- NbOI2-type NbOBr2 monolayer, with +2% biaxial strain applied, after relaxing an initially polar structure: HSE06 on r²SCAN+rVV10 geometries (remark: not checked against measurements) in-plane 2D polarization 179 pC/m, effective charge of a metal atom over its polar displacement 8.8 e
- SnS-type GeSe monolayer, +2% uniaxial armchair strain, no in-plane Poisson relaxation, optimization started from the polar phase: HSE06 on r²SCAN+rVV10 geometries (remark: not checked against measurements) in-plane 2D polarization 497 pC/m, effective charge of a metal atom over its polar displacement 4.4 e
- SnS-type SnSe monolayer, with -1% biaxial strain applied, after relaxing an initially polar structure: HSE06 on r²SCAN+rVV10 geometries (remark: not checked against measurements) in-plane 2D polarization 290 pC/m, effective charge of a metal atom over its polar displacement 5.1 e